Simulation summary

Calculations on N on S's site in stannite Cu2ZnGeS4 in I-42m with DD-RSH-CAM yield an acceptor ionization energy (0/-1) of 1.28 eV and a transition level ε(0/-1) measured down from the CBM of 0.86 eV.

Calculations on vacancy-mediated S diffusion on the O sublattice in polar orthorhombic hafnium(IV) oxide (charge state 0) with RPA+ on HSE06's orbitals (remark: At the highest saddle the closed shell isn't the lowest electronic state; In earlier runs, with structures that HSE06 relaxed itself, its barrier was 2.83 eV, so r2SCAN's may not suit this or the later methods; this method missed its lab check) yield an E$_{m}$ along [1 0 0] of 2.97 eV.

With r2SCAN+rVV10, we obtain for Ni3Bi2 in P-3m1 a calculated electronic band gap E$_{g}$ with SOC included of 0.00 eV.

Calculations on the (101) facet of Cd$_{2}$GeP$_{4}$ in #62 (terminated by 2 Cd over P, from the bulk band edges) with r2SCAN yield an ionization potential (IP) of 4.75 eV.